Calculated properties

Q: What does r²SCAN+rVV10 give for the etch step (*Ge)(*GeH)2GeF + H2O(g) → (*GeH)2GeF(OH) + *GeH (H2O breaking the Ge-Ge back bond) on Ge(110), with one H on each top Ge atom (1.36 nm² cell) (remark: not checked against measurements)?
A: The adsorption energy before reaction (negative if bound) is -0.32 eV and the reaction energy (from the separated reactants to the product) is 0.27 eV.

Task: estimate the HSE06 ΔSCF on r²SCAN geometries result for the metal atom (of those within 4 Å) whose 1s level changes most at an O vacancy (charge +2) in amorphous In-Ga-Zn-O (In:Ga:Zn = 5:1:6) (remark: not checked against measurements; a learned potential made the glass; some sites aren't minima in HSE06; some sites include a lasting rearrangement of the glass).
Answer: scatter (1σ) of the core-level In 3d binding-energy shift (over 14 sites where that is In) 0.26 eV

Q: What does G0W0@ωB97X-D3(BJ)//ωB97X-D3(BJ) give for gaseous SnCl4(OH2) (name: aquatetrachlorotin) (remark: not checked against measurements)?
A: The binding energy of occupied level 14 (counted from the highest, with levels of like energy grouped) is 25.9 eV and the binding energy of occupied level 15 (counted from the highest, with levels of like energy grouped) is 34.1 eV.

Task: estimate the r²SCAN result for a Si vacancy near the interface of SiO2 on the polar faces of 4H-SiC (model 3) (0.6 Å into the 4H-SiC from interface 1, the Si face, (0001), of 4H-SiC against SiO2, at a site bonded to 3 C + 1 O) (remark: one site in one model; the defect moves or rebonds away from this site; includes a wider rearrangement of the stack; the same calculation in HSE06 missed its lab check).
Answer: transition level above valence band of 4H-SiC (0/-2) 1.69 eV

Q: What does r²SCAN ΔSCF on r²SCAN+rVV10 geometries give for a surface Ti atom (bonded to 6 O; 1.6 Å below the adsorbate-free surface's top heavy atom) beside intact adsorbed HfCl4 on hydroxylated anatase TiO2(001), with 4.7 terminal OH per nm² (coverage 0.78 per nm²) (remark: its lab check passed, but had no case like this; the real surface's full reconstruction is left out; less sure, as electrons probably drifted into a level that the hole pulls down; less sure for a transition metal in a compound)?
A: The core-level Ti 2p3/2 binding-energy shift (relative to the substrate's own line) is 0.20 eV and the final-state (screening) part of the Ti 2p3/2 shift (relative to the substrate's own line) is -0.01 eV.

Task: estimate the PBEsol on HSE06 geometries result for the titanium–silicon complex (Ti_Si–Si_N) in β-silicon nitride (P6_3/m) (charge 0, spin 1/2, on the N site with 3 Si at a mean 1.73 Å, about Cs symmetry, nucleus: Si with 4 N at 1.71 to 1.75 Å, 3.62 Å from the atom with the most spin, mean of 2 alike).
Answer: net spin on the atom (in its Voronoi cell) 0.003 electrons

Task: estimate the RPBE//rev-vdW-DF2 result for CH2C(CH)NH2 on θ-CuAl2(101), Al/Cu termination (remark: the same calculation in rev-vdW-DF2 missed its lab check; the surface itself rearranges).
Answer: formation energy (against CH4(g), NH3(g) and H2(g)) 4.28 eV

Task: estimate the ωB97X-D3(BJ) result for gaseous WO(OH)2F2.
Answer: dipole moment 3.15 D

Q: What does r²SCAN+rVV10 on rescaled r²SCAN geometries give for S at a vacancy trap site in tungsten (Pm-3n) (the lowest of the inequivalent W sites) (remark: not checked against measurements)?
A: The log10 of the vacancies per host atom needed to trap half of the S (100 °C) is -79.3, the log10 of the vacancies per host atom needed to trap half of the S (400 °C) is -44.3 and the log10 of the vacancies per host atom needed to trap half of the S (800 °C) is -28.0.

Task: estimate the r²SCAN with HSE06 band edges result for rhenium on the gallium site in alpha-gallium oxide (R-3c) (remark: a further charge may be stable).
Answer: highest stable charge 4 e and lowest stable charge 0.00 e

Task: estimate the LAK on r²SCAN geometries result for an O atom (bonded to 2 Ga; to 3 Ga without the defect; 2.19 Å from the defect) at interstitial H (charge -1; as a hydroxyl; nearest metals Ga at 2.4 Å, Ga at 2.6 Å, Ga at 2.9 Å, Zn at 3.0 Å and Ga at 3.1 Å) in amorphous Ga-Zn oxide (Ga:Zn = 2:1) (remark: such values missed their lab check; a learned potential made the glass; metals trap two of the electrons).
Answer: quadrupole coupling C_Q of ¹⁷O -4.75 MHz

Task: estimate the LAK on r²SCAN geometries result for an O atom (bonded to 4 In; 2.80 Å from the defect) at an O vacancy holding two H (charge +2; as one H on metal and a hydroxyl; the missing O was bonded to 4 In; nearest metals In at 2.2 Å, In at 2.2 Å, In at 2.2 Å, In at 2.7 Å and In at 3.8 Å) in amorphous oxide of In and Ga in the atomic ratio 3:1 (remark: such values missed their lab check; a learned potential made the glass).
Answer: quadrupole coupling C_Q of ¹⁷O 1.44 MHz

Task: estimate the transition-state theory with Eckart tunneling on ωB97M-V//ωB97X-D3(BJ) result for the gas-phase protolysis TaH(NH2)2Cp2 + NH3 → Ta(NH2)3Cp2 + H2 (remark: this method missed its lab check on rates).
Answer: log10 of the reaction probability per collision (100 °C, high-pressure limit) -17.6, log10 of the reaction probability per collision (200 °C, high-pressure limit) -14.9, log10 of the reaction probability per collision (300 °C, high-pressure limit) -13.0 and log10 of the reaction probability per collision (400 °C, high-pressure limit) -11.7

Task: estimate the G0W0@ωB97X-D3(BJ)//ωB97X-D3(BJ) result for gaseous GeHEt3 (name: triethylgermane) (remark: not checked against measurements).
Answer: binding energy of occupied level 13 (counted from the highest, with levels of like energy grouped) 20.6 eV, binding energy of occupied level 14 (counted from the highest, with levels of like energy grouped) 23.9 eV and binding energy of occupied level 15 (counted from the highest, with levels of like energy grouped) 24.3 eV

Task: estimate the LAK on r²SCAN geometries result for the nearest metal to an H on metal at an O vacancy holding one H (charge +1) in amorphous In-Ga-Zn-O (In:Ga:Zn = 5:1:3) (remark: such values missed their lab check, which had only other elements; a learned potential made the glass; some sites aren't minima in HSE06; some sites include a lasting rearrangement of the glass).
Answer: size of the quadrupole coupling C_Q of ¹¹⁵In (mean over 7 sites where that is In) 214 MHz, size of the quadrupole coupling C_Q of ¹¹⁵In (lowest of 7 sites where that is In) 85 MHz, size of the quadrupole coupling C_Q of ¹¹⁵In (highest of 7 sites where that is In) 281 MHz, scatter (1σ) of the size of the quadrupole coupling C_Q of ¹¹⁵In (over 7 sites where that is In) 71 MHz and size of the quadrupole coupling C_Q of ¹¹⁵In (mean over the 4 sites where it's bonded to 5 O and 1 H) 199 MHz

Q: What does harmonic transition-state theory on optB88-vdW//rev-vdW-DF2 give for the reaction SiH2Cl2* → SiH2Cl* + Cl* on Si-terminated MnP-type RhSi(011) (axes b < a < c) precovered with 10.1 F per nm² (1.58 nm² cell) (remark: the same calculation in rev-vdW-DF2 missed its lab check on clean surfaces' barriers; the layer has a lower arrangement that the search missed; the surface itself rearranges; counts from the reactant's rearranged layer; the top may be too high, as its layer is in a higher form than the reactant's; may include a further rebuilding of the surface; any barrier to entering the layer is left out; only an estimate, as no saddle converged)?
A: The log10 of the reaction probability per collision from the gas (300 °C, if the layer doesn't block it) is -4.7.

Q: What does dielectric-dependent r²SCAN hybrid on r²SCAN geometries give for S substituting for As at the Al core of a 30° Shockley partial in aluminum arsenide (F-43m) (Burgers vector 1/6⟨112⟩, line along ⟨110⟩, glide plane (111), core structure: glide set, with its core atoms paired along the line, one defect per 16.1 Å of line) (remark: the same calculation in r2SCAN missed its lab check in Si; includes the potential of a charged line, which depends on the cell)?
A: The binding energy to the dislocation (positive if they attract, charge +1) is 0.55 eV.

Q: What does TASK give for interstitial hydrogen close to the interface of a HfO2/SiO2 bilayer on (001)-oriented Si0.75Ge0.25 biaxially strained to the Si lattice constant (0.3 Å into the amorphous SiO2 from interface 4, the lower (001) face of Si0.75Ge0.25 against SiO2, bonded to 1 O at charge +1, bonded to 1 Si at charge -1) (remark: one site in one model; a metastable level in HSE06; its rebonding leaves an atom further out short of a bond; its depth differs with its charge; the same calculation in HSE06 missed its lab check)?
A: The transition level above valence band of Si0.75Ge0.25 (+1/0) is 0.63 eV.

Q: What does r²SCAN ΔSCF give for an O atom (neighbours Ga at 1.80 Å (which has 4 O), In at 2.15 Å (6 O), In at 2.16 Å (6 O); 3.25 Å from the defect) at an O vacancy holding two H (charge 0; as two H on metals; the missing O was bonded to 2 In and 2 Ga; nearest metals Ga at 2.0 Å, Ga at 2.0 Å, In at 2.6 Å, In at 2.6 Å and Ga at 3.5 Å) in amorphous oxide of In and Ga in the atomic ratio 2:1 (remark: not checked against measurements; a learned potential made the glass)?
A: The core-level O 1s binding-energy shift (relative to its element's mean in the defect-free film) is 0.08 eV.

Q: What does HSE06 on r²SCAN geometries give for interstitial Be at the threading mixed (a+c) dislocation in GaN (P63mc) (Burgers vector 1/3⟨11-23⟩, line along [0001], glide plane (1-100), lowest core structure found, one defect per 10.4 Å of line) (remark: the same calculation in r2SCAN missed its lab check in Si; may not be converged with the cell's size; the clean core glided as it trapped holes)?
A: The binding energy to the dislocation (positive if they attract, Fermi level 1 eV above the valence band) is 3.64 eV and the binding energy to the dislocation (positive if they attract, Fermi level 2.79 eV above the valence band) is 5.99 eV.

Task: estimate the HSE06 on r²SCAN geometries result for an O atom (bonded to 2 In and 2 Zn; 3.80 Å from the defect) at an O vacancy (charge +2; the missing O was bonded to 3 In and 1 Zn; nearest metals In at 2.1 Å, In at 2.4 Å, In at 2.7 Å, Zn at 2.8 Å and Zn at 3.4 Å) in amorphous In-Ga-Zn-O (In:Ga:Zn = 2:1:3) (remark: such values missed their lab check; a learned potential made the glass; includes a lasting rearrangement of the glass).
Answer: quadrupole coupling C_Q of ¹⁷O -2.76 MHz

Task: estimate the rev-vdW-DF2 result for a 5-atom Sn cluster on monolayer MoSe2 (lowest form found, unreacted with the surface) (remark: the same calculation in r2SCAN+rVV10 missed its lab check).
Answer: binding energy per atom against isolated adatoms (positive if bound) 1.53 eV, energy to detach one atom as an isolated adatom 2.01 eV and energy to split into adsorbed clusters of 3 and 2 atoms 2.43 eV

Task: estimate the RPBE result for Zr diffusion in bulk hcp Ru (remark: the same calculation in r2SCAN missed its lab check).
Answer: energy of the substitutional Zr above the most stable state of Zr there 0.00 eV and energy of the pair of substitutional Zr and a vacancy on Ru sites above the most stable state of Zr there 2.27 eV

Task: estimate the HSE06-D3(BJ)//r²SCAN+rVV10 with a CCSD(T) cluster correction result for the reaction O-H* + AlH3(NMe3) → O-AlH2(NMe3)* + H2 (first ligand exchange) on α-cristobalite SiO2(101) with a single-silanol surface concentration of 4.9 × 10¹⁴ cm⁻² (1.63 nm² cell) (remark: r2SCAN+rVV10 missed its lab check on barriers).
Answer: activation barrier (largest rise from a minimum to a saddle) 0.47 eV, transition-state energy (relative to the separated reactants) -0.31 eV and reverse barrier (largest rise from a minimum to a saddle) 1.85 eV